## orthorhombic Nb₃B₄ (Immm), (011) top surface, current along [100], single crystal with fully diffuse surfaces
r2SCAN + a Boltzmann size-effect model results
remark: not checked against measurements; its bulk resistivity comes from a calculation that missed its lab check
thin-film resistivity at 295 K (5 nm thick): 17.8 μΩ cm
thin-film resistivity at 295 K (10 nm thick): 12.8 μΩ cm
thin-film resistivity at 295 K (20 nm thick): 10.2 μΩ cm

## Ta at the Rh(111)/TiN(111) coincidence interface with N-terminated TiN, one solute atom per 1.00 nm², matched at 16:13 surface cells, rotated by 13.9°, TiN strained by -0.4% and -0.4%
RPBE results
remark: not checked against measurements; an idealized interface, with no sites tried inside the TiN
segregation energy from a substitutional site in bulk Rh (negative if bound) (most stable site): -0.93 eV

## As dangling bond (backed by two Ga and one As) with added F near the interface of Al2O3 on As-terminated GaAs(001), 1.2 Å into the GaAs from interface 2, the lower As-terminated (001) face of GaAs against Al2O3
HSE06 results
remark: one site in one model; the site was built around H, so may be tight; a lower structure may be missing; the passivant doesn't stay bonded at the defect; the defect moves or rebonds away from this site; its depth differs with its charge; not checked against measurements
binding energy (positive if bound) relative to interstitial F 8.9 Å into the GaAs (Fermi level at mid-gap of GaAs): 1.46 eV
binding energy (positive if bound) relative to interstitial F 8.9 Å into the GaAs (Fermi level at the CBM of GaAs): 1.46 eV

## a-InGaZnO₄ at a low density of 5.24 g/cm³, O atom (of a hydroxyl; neighbours In at 2.13 Å (which has 5 O), In at 2.19 Å (6 O); H at 0.987 Å; 0.99 Å from the defect) at interstitial H (charge +1; as a hydroxyl; nearest metals In at 2.6 Å, In at 2.6 Å, In at 2.9 Å, Ga at 3.1 Å and In at 3.1 Å)
r2SCAN with a full core hole results
remark: such values missed their lab check; a learned potential made the glass
shift of the onset of the O K-edge absorption (relative to the same atom without the defect): 1.72 eV
shift of the centroid of the O K-edge absorption (relative to the same atom without the defect): 0.91 eV

## amorphous In-Ga-Zn oxide (In:Ga:Zn = 2:3:1), In atom (bonded to 5 O; 3.14 Å from the defect) at an O vacancy (charge 0; the missing O was bonded to 1 In and 2 Ga; nearest metals Ga at 1.6 Å, In at 1.7 Å, Ga at 2.2 Å, Zn at 2.9 Å and In at 3.1 Å)
r2SCAN results
remark: not checked against measurements; a learned potential made the glass; with the core hole its sign may differ
initial-state In 1s binding-energy shift (relative to its element's mean in the defect-free film): 0.38 eV
initial-state In 1s binding-energy shift (relative to the same atom without the defect): 0.10 eV

## cubic ZnS (zinc monosulfide) (F4̄3m), Mg on Zn's site at the Zn core of the 30° Shockley partial, Burgers vector 1/6⟨112⟩, line along ⟨110⟩, glide plane (111), core structure: glide set, unreconstructed, one defect per 15.2 Å of line
dielectric-dependent r2SCAN hybrid on r2SCAN geometries results
remark: the same calculation in r2SCAN missed its lab check in Si
binding energy to the dislocation (positive if they attract, charge 0): 0.09 eV

## Al(111) with no preadsorbed species, band of the symmetric N-C stretch of CH3 bonded to N (one mode per cell) at the reacting site before the step SiMe3* → SiMe2* + Me* (earlier: SiMe3(NMe2) dissociates at its bond to NMe2), 1.1 nm² cell
PBEsol results
mean length of the stretching bonds: 1.467 Å

## cubic Nb (columbium) (Im3̄m), in shear on (110) along [001], other stresses relaxed
RPBE results
remark: past the first instability in r2SCAN
true shear stress (at 35% shear strain): 14.9 GPa
true shear stress (at 38.5% shear strain): 15.2 GPa
true shear stress (at 40.2% shear strain): 14.9 GPa
true shear stress (at 42% shear strain): 14.6 GPa

## a Ge dangling bond (backed by two Ge and one Si) near the interface of SiO2 on relaxed Si0.25Ge0.75(001), 0.5 Å into the Si0.25Ge0.75 from interface 2, total charge 0, reaction: Ge• + HF → Ge-F + H
r2SCAN results
remark: one path at one site in one model; the released atom ends up bonded, not free; only H's modes are counted, with one too many at the saddle; not checked against measurements
zero-point correction to the forward barrier (with hydrogen): -0.070 eV
zero-point correction to the forward barrier (with deuterium): -0.050 eV
zero-point correction to the reverse barrier (with hydrogen): 0.015 eV
zero-point correction to the reverse barrier (with deuterium): 0.011 eV
zero-point correction to the reaction energy (with hydrogen): -0.085 eV
zero-point correction to the reaction energy (with deuterium): -0.060 eV

## hydroxylated α-Al2O3(0001), with 15.3 bridging OH per nm², C atom (in a molecule with no bond to the surface; bonded to N and 2 C; C-N 1.36 Å, C-C 1.40 to 1.41 Å) of intact adsorbed benzotriazole, coverage 0.73 per nm²
HSE06 ΔSCF on r2SCAN+rVV10 geometries results
remark: its lab check passed, but had no case like this
core-level C 1s binding energy (from the vacuum level of the adsorbate-free surface, calibrated to one measured line): 290.54 eV

## 4H-carborundum (P6₃mc), substitutional rhenium impurity at the carbon site (Re_{C}), 4H polytype, quasi-cubic (k) C site, charge +1, 2 unpaired electrons, Re relaxed off the site, no free-carrier scattering, averaged over directions
PBEsol (partly with r2SCAN force constants) + T-matrix and Boltzmann transport results
remark: the same calculation in r2SCAN missed its lab check on dopants that give free carriers; the defect's scattering is probably a little low; leaves out scattering by the defect's spin or reorientation; from a small supercell, whose images affect the defect strongly
lattice thermal conductivity at 300 K (1e17 defects/cm³): 417 W/(m K)
lattice thermal conductivity at 300 K (1e18 defects/cm³): 373 W/(m K)
lattice thermal conductivity at 300 K (1e19 defects/cm³): 256 W/(m K)
lattice thermal conductivity at 300 K (1e20 defects/cm³): 101 W/(m K)

## amorphous InGaZnO_x (In/Ga/Zn molar ratio 2/1/3), In atom (bonded to 6 O; 2.65 Å from the defect) at interstitial H (charge -1; as H on metal; nearest metals Zn at 1.7 Å, Ga at 1.8 Å, In at 2.6 Å, Ga at 3.0 Å and Zn at 3.0 Å)
r2SCAN results
remark: such values missed their lab check, which had only other elements; a learned potential made the glass; usually not the lowest form at this charge
quadrupole coupling C_Q of ¹¹⁵In: -219 MHz
field-gradient asymmetry η: 0.22

## GaAlAs2 (P-4m2) with Te on 3.12% of the As sites (6.8×10²⁰ cm⁻³), ordered alloy, periodic array of neutral dopants, at the undoped r2SCAN lattice, no spin-orbit coupling
r2SCAN results
remark: not checked against measurements
shift of the valence band edge on doping (aligned at the host's cores): -0.053 eV
spectral weight kept by the valence band edge: 100 %
share of the valence band edge on Te: 2.8 %
shift of the conduction band edge on doping (aligned at the host's cores): -0.044 eV
spectral weight kept by the conduction band edge: 99 %
share of the conduction band edge on Te: 1.4 %

## tetragonal Al₃Ti (titanium trialuminide) (I4/mmm), free-standing 1.06 nm diameter [001] nanowire, D022 structure, 48 atoms per repeat, as Al36Ti12, 300 K, current along the wire
PBEsol on rescaled r2SCAN geometries results
remark: not checked against measurements; partly reconstructed from the ideal cut; functionals differ widely on its moments
ballistic conductance: 3.94 G₀
ballistic conductance per cross-sectional area: 0.349 ×10¹⁵ S/m²
ratio to the bulk's ballistic conductance per area: 0.697
ratio to the bulk's conductivity (at the same constant relaxation time): 0.466
share of the ballistic conductance in the majority spin channel: 46 %

## the aqueous cleavage of the Si-O bond of Si(OSiH3)2(OH)-OH (a cluster model of SiO2) by two HF, 3 further explicit waters, etchant at 1 mol/L, its parts already together, associative path
ωB97M-V/C-PCM//B3LYP-D4 results
remark: this method missed its lab check; the change with temperature is unreliable
log10 of the Eyring rate per bond in s⁻¹ (80 °C, 1 mol/L of preassociated etchant): 0.7

## Cu(100) + 23.7 F/nm² (adsorbed on the bare surface), 1.01 nm² cell
r2SCAN+rVV10 results
remark: a rebuilt layer, which a real surface needn't reach; from a provisional projection
mean ICOHP of the intact back bonds to Cu before the modification (lifted surface Cu bonded to 4 F of the added atoms): -1.09 eV
mean ICOHP of the intact back bonds to Cu after the modification (lifted surface Cu bonded to 4 F of the added atoms): -0.03 eV